With AM05, we obtain for cubic LuH₂ an electronic density of states near the Fermi level (within about 0.2 eV) of 0.191 states/eV per atom and a mean Fermi speed of 7.244 10⁵ m/s. Calculations on HfNb₂Mo₃ in Amm2, #38 with r²SCAN+SOC yield an electronic density of states near the Fermi level (within about 0.2 eV) of 0.867 states/eV per atom. With GGA-PBEsol, we obtain for SrLa in P4/nmm, #129 an electronic density of states near the Fermi level (within about 0.2 eV) of 1.216 states/eV per atom, a GH of 10.58 GPa, a Hill Young's modulus EH of 26.68 GPa, an elastic stiffness coefficient c11 of 42.04 GPa, an elastic stiffness coefficient c12 of -1.22 GPa and an elastic stiffness coefficient c13 of 13.44 GPa. Calculations on MnSnS4 in P2/m (+1.5% shear strain between [010] and [001]) with r²SCAN yield an electronic density of states near the Fermi level (within about 0.2 eV) of 0.044 states/eV per atom, a spin polarisation of the electronic states near the Fermi level of 35.40 % and a highest spin moment of any atom of 3.205 Bohr magnetons. With rev-vdW-DF2, we obtain for Ba2PdAuP2 in P-6m2 (at 2 GPa) (remark: doubtful: the average over energy may be far from the value at the Fermi level itself, and can even change the other way) an electronic density of states near the Fermi level (within about 0.2 eV) of 0.219 states/eV per atom. Calculations on Ru2Al in P-3m1 (on the lattice of Cu2Al) with HSE06 yield an electronic density of states near the Fermi level (within about 0.2 eV) of 0.113 states/eV per atom, a spin polarisation of the electronic states near the Fermi level of -14.91 % and a highest spin moment of any atom of 1.562 Bohr magnetons. Calculations on VPdNi₂Ge₂ in P4mm, #99 with MS-PBEl yield an electronic density of states near the Fermi level (within about 0.2 eV) of 0.785 states/eV per atom. Calculations on RuPb₂ in I4/mcm, #140 (under 3 GPa pressure) with r²SCAN+SOC yield an electronic density of states near the Fermi level (within about 0.2 eV) of 0.794 states/eV per atom. Calculations on AgCu in P6₃/mmc, #194 (cell parameters taken from SnCu) with MS2 yield an electronic density of states near the Fermi level (within about 0.2 eV) of 0.293 states/eV per atom and a mean Fermi speed of 7.796 10⁵ m/s. Calculations on LiAg₂Si in Fm3̄m, #225 with r²SCAN yield an electronic density of states near the Fermi level (within about 0.2 eV) of 0.234 states/eV per atom and a mean Fermi speed of 11.32 10⁵ m/s. With rMGGAC, we obtain for Z phase (TaCrN) ((001) biaxial strain, ε∥ = +1.5%, ε⊥ = 0) an electronic density of states near the Fermi level (within about 0.2 eV) of 0.371 states/eV per atom. With GGA-PBEsol, we obtain for ZnCdPb₂P₃As in P1, #1 an electronic density of states near the Fermi level (within about 0.2 eV) of 0.042 states/eV per atom.